Computed values

When Ca20Si8O33(CO3)3 in P1 is calculated with DFT-r2SCAN, the energy of formation is -3.09 eV per atom.
When VO$_2$F·H$_2$O in Pc, No. 7 is calculated with r2SCAN+rVV10, the energy of formation is -2.00 eV per atom.
We ran DFT-r2SCAN on CsAg2I3 in P21 and found that its energy of formation is -0.79 eV per atom.
When Li$_2$CuNbS$_4$ in P$\bar{4}$2m, No. 111 is calculated with DFT-r2SCAN, the energy of formation is -1.11 eV per atom.
When KVN$_2$ in R3, No. 146 is calculated with DFT-r2SCAN, the energy of formation is -0.83 eV per atom.
When zirconium silicon telluride in P4/nmm, No. 129 is calculated with r2SCAN+rVV10, the energy of formation is -0.92 eV per atom.
We ran DFT-r2SCAN on Ga$_4$V$_7$O$_{16}$ in R$\bar{3}$m, No. 166 and found that its energy of formation is -2.39 eV per atom.
We ran DFT-r2SCAN on Y$_4$Pt$_2$N in Pbam, No. 55 and found that its energy of formation is -1.19 eV per atom.
We ran vdW-DF3-opt2 on W$_{18}$CS$_{35}$ in P3m1, No. 156 and found that its energy of formation is -0.84 eV per atom.
We ran r2SCAN+rVV10 on SrSc$_2$S$_4$ in Cmcm, No. 63 and found that its energy of formation is -2.31 eV per atom.
We ran DFT-r2SCAN on GaWN3 in Cmme and found that its energy of formation is -0.32 eV per atom.
When WMoSe2S2 in P3m1 is calculated with r2SCAN+rVV10, the energy of formation is -0.81 eV per atom.
We ran DFT-r2SCAN on WCoB in Pnma, No. 62 and found that its energy of formation is -0.37 eV per atom.
We ran DFT-r2SCAN on Ta$_4$MnAl$_7$ in R$\bar{3}$m, No. 166 and found that its energy of formation is -0.35 eV per atom.
When Ba2AgWO6 in I4/m is calculated with DFT-r2SCAN, the energy of formation is -2.36 eV per atom.
We ran DFT-r2SCAN on Cu3PS4 in Pmn21 and found that its energy of formation is -0.37 eV per atom.
When PdTi$_5$Si$_{12}$O$_{36}$ in C2, No. 5 is calculated with r2SCANh, the energy of formation is -2.95 eV per atom.
We ran r2SCANh on Sr3EuSn12O16 in P-6 and found that its energy of formation is -1.81 eV per atom.
When Sr$_4$CaSi$_3$ in I4/mcm, No. 140 is calculated with DFT-r2SCAN, the energy of formation is -0.51 eV per atom.
When BaCeO(O2)2 in Pmmm is calculated with DFT-r2SCAN, the energy of formation is -2.42 eV per atom.
We ran DFT-r2SCAN on MnPt$_4$Al$_3$ in I4/mmm, No. 139 and found that its energy of formation is -0.94 eV per atom.
We ran DFT-r2SCAN on MoOsB$_2$ in P$\bar{6}$m2, No. 187 and found that its energy of formation is -0.18 eV per atom.
When Ca3MgRu2Si2 in P4/nmm is calculated with r2SCAN+rVV10, the energy of formation is -0.52 eV per atom.
When CsGd3Cu2O6 in R-3m is calculated with r2SCAN+U+rVV10, the energy of formation is -2.68 eV per atom.